DFT results

Crystal, Space group, Theory, Elastic constant C11 [GPa], Elastic constant C12 [GPa], Elastic constant C13 [GPa], Elastic constant C22 [GPa], Elastic constant C23 [GPa], Elastic constant C33 [GPa]
Nd2Co3Al9, Cmcm, r2SCAN meta-GGA, 234, 76.6, 48.5, 225, 71.7, 183
C10H12MnN2O8S2, P21/c, r2SCAN+rVV10, 90.0, 22.5, 31.5, 50.8, 10.4, 33.4